* AgV (P4/nmm, no. 129): r2SCAN meta-GGA density 8.633 g/cm³, mean distance to the nearest neighbour 2.638 Å, lattice constant a 2.638 Å, lattice constant c 8.782 Å, mean distance from the V site to its 12 nearest neighbours 2.755 Å
* Al5Ga2P4Sb3 (R3m, no. 160): SCAN+rVV10 (remark: doubtful: it includes the strain energy of another functional's geometry) formation energy -0.36 eV/atom
* In3Al3As2Sb4 (P3m1): optB86b-vdW formation energy -0.14 eV/atom
* As2SSn2Te4 (P-3m1, no. 164): DFT-LDA volume 26.8 Å³/atom
* Al6P2AsSb3 (P3m1): HISS theoretical band gap 1.26 eV
* Ge2LaMgPd2 (P-3m1, no. 164): DFT (PBEsol) lowest optical phonon at the zone centre (negative if imaginary) 63.35 cm⁻¹
* BaLiSb (P-6m2, no. 187): PET-MAD-S 1.6 (machine-learned potential) (remark: doubtful) mean lattice thermal conductivity at 300 K 4.248 W/(m K), lattice thermal conductivity across the c axis at 300 K 4.421 W/(m K), lattice thermal conductivity along the c axis at 300 K 3.900 W/(m K), mean lattice thermal conductivity at 300 K with a single isotope of each element 4.317 W/(m K)
* In2S2Se2Sr (Cccm, no. 66): HSE12 theoretical band gap 3.20 eV
* PtPd2Cd (P4/mmm): DFT (PBEsol) bulk modulus 187 GPa
* Pt4AgTiCu4 (Pmmm), at 20 GPa: optB88-vdW volume 13.2 Å³/atom
* Nb10SnPb (C2/m), -2.25% uniaxial strain along [100], other dimensions held: BEEF-vdW density of states within about 0.4 eV of the Fermi level 0.859 states/eV per atom, energy relative to the unstrained cell 7.438 meV/atom, uniaxial stress, positive in tension -5.232 GPa
* barium tin oxide (BaSnO3) (Cmcm, no. 63): TASK theoretical band gap 3.64 eV; vs experiment: BaSnO3 (perovskite, Pm-3m): band gap = 3.1 eV